Calculated properties

Within r²SCAN+rVV10//rev-vdW-DF2, the reaction Rh(EtCp)(chd)* + O* → Rh(cyclo[CH2CHCHCHCHCH])(EtCp)* + OH* on Rh(100) (chd: 1,3-cyclohexadiene) (remark: this method puts whole depositions too far uphill; an adsorbate's ring lies on the surface, and has nearly left its metal) is found to have a ΔE_rxn (species adsorbed separately) of -3.88 eV.
Within optB88-vdW//rev-vdW-DF2, the reaction cyclo[C(CH3)(Si)CHCHCHCH]* → (MeCp)* + Si* on Si-terminated HfSi(210) (axes b < c < a) (remark: not checked against measurements) is found to have a ΔE_rxn (species adsorbed separately) of -0.97 eV.
CH2(ads) → CH(ads) + H(ads) on Si-terminated IrSi(011), axes b < a < c, at an Si precoverage of 7.6 nm⁻² (simulation cell of 1.57 nm² in the surface plane) was studied in RPBE//rev-vdW-DF2 (remark: not checked against measurements), where its ΔE_rxn (species adsorbed separately) equals -0.35 eV.
Within RPBE//rev-vdW-DF2, CH2NH2(ads) → CH2(ads) + NH2(ads) on η2-phase CuAl(001), Al/Cu-terminated, Miller indices referred to axes b < c < a (remark: not checked against measurements) is found to have a ΔE_rxn (species adsorbed separately) of -0.39 eV.
Within r²SCAN+rVV10//rev-vdW-DF2, the reaction CF4* → CF3* + F* on Co(0001) (remark: not checked against measurements) is found to have a ΔE_rxn (species adsorbed separately) of -0.70 eV.
cyclo[CH(SiCl2)CHCHCHCH]* → (Cp)* + SiCl2* on the Si/Ti-terminated C54-TiSi2(131) surface (axes a < b < c) was studied in rev-vdW-DF2 (remark: not checked against measurements), where its ΔE_rxn (species adsorbed separately) equals -1.27 eV.
The reaction SiHCl2* → SiHCl* + Cl* (decomposition of an adsorbed fragment; the group's Cl moves to a surface Si atom that is three or more bonds from its site, and its Si atom bonds to a surface Si atom that is two bonds from its site) at the two atoms of one dimer (Si-SiHCl2 and Si-H) on otherwise clean Si0.5Ge0.5(001)-2×1 with its in-plane lattice constant fixed to that of Si (strain −2.0%) (2.36 nm² slab cell) was studied in HSE06-D3(BJ)//r²SCAN+rVV10 (remark: not checked against measurements; a state with two lone dangling bonds may have a lower, spin-polarized form; one random arrangement of the alloy), where its reaction energy equals -0.46 eV.
the surface dissociation step C2H5* + * → CH3CH* + H* on Al/Ru-terminated RuAl(110) was studied in RPBE//rev-vdW-DF2 (remark: not checked against measurements), where its ΔE_rxn (species adsorbed separately) equals -0.25 eV.
the bond-breaking step SiH4* → SiH3* + H* on chlorine-precovered ruthenium (0001), 6.9 Cl nm⁻² (simulation cell of 1.02 nm² in the surface plane) was studied in RPBE//rev-vdW-DF2 (remark: not checked against measurements; it may split as it lands), where its ΔE_rxn (species adsorbed separately) equals -0.11 eV.
the reaction HCOOH* → COOH* + H* on Mo(321) precovered with 6.3 Br per nm² (1.11 nm² cell) was studied in rev-vdW-DF2 (remark: not checked against measurements), where its ΔE_rxn (species adsorbed separately) equals -0.60 eV.
Within optB88-vdW//rev-vdW-DF2, N(CH3)2 group transfer from adsorbed Al(N(CH3)2)Cl2 to the Al-terminated NiAl(100) surface leaving adsorbed AlCl2 (remark: this method puts whole depositions too far uphill) is found to have a ΔE_rxn (species adsorbed separately) of 0.33 eV.
Within rev-vdW-DF2, H loss from SiH3CH3* to give SiH2CH3* and H* on the Si-terminated (110) facet of Mo3Si already carrying 11.1 C adatoms per nm² (simulation cell of 1.35 nm² in the surface plane) (remark: not checked against measurements; the surface itself rearranges; the layer rearranges into a lower form than its reference; an adsorbed state may be short-lived; it may split as it lands; the layer has a lower arrangement that the search missed; may include a further rebuilding of the surface) is found to have a ΔE_rxn (species adsorbed separately) of -0.67 eV.
The reaction S-S + HBr → S-Br + H-S of one molecule with one S-S bond in amorphous GeS2 (at one 2.06 Å bond picked for a low transition state, with the attacked S bonded to 1 S and 1 Ge, and the leaving S to 2 S at an angle of 107° to the bond) was studied in rev-vdW-DF2 on r²SCAN+rVV10 geometries (remark: the same calculation in r2SCAN+rVV10 missed its lab check on reaction energies; a learned potential made the glass), where its ΔEr with respect to the isolated gas molecule and the empty glass host (exothermic if < 0) equals 0.55 eV.
The reaction O-H* + O-SiH3* → (O)2SiH2* + H2 (later ligand exchange; following O-H* + SiH3(NiPr2) → O-SiH3* + HNiPr2; the grafted Si is bonded to one O of the surface) on (OH + H)/Si(100)-(2×1) at one pair per dimer with all OH along the same edge of the row (periodic cell with a 1.18 nm² cross section) was studied in RPBE//r²SCAN+rVV10 (remark: not checked against measurements; may be largely strain), where its energy of the separated products relative to the initial state equals -0.55 eV, its ΔE to the adsorbed products (before desorption) equals -0.51 eV and its energy of desorption of the volatile reaction product equals -0.04 eV.
Within rev-vdW-DF2//r²SCAN+rVV10, the etch step (*Ge)(*GeH)GeCl2 + Cl2(g) → (*GeH)GeCl3 + *GeCl (Cl2 breaking the Ge-Ge back bond; once the site has reacted with 1 HCl) on Ge(110), with one H on each top Ge atom (1.36 nm² cell) (remark: not checked against measurements) is found to have a reaction energy from the separated reactants to the product of -3.28 eV.
Within optB88-vdW//rev-vdW-DF2, HCHO* → CH2* + O* on Ir(111) precovered with 2.9 PF3/nm² (simulation cell of 1.03 nm² in the surface plane) (remark: not checked against measurements; an adsorbed state may be short-lived) is found to have a ΔE_rxn (species adsorbed separately) of -0.09 eV.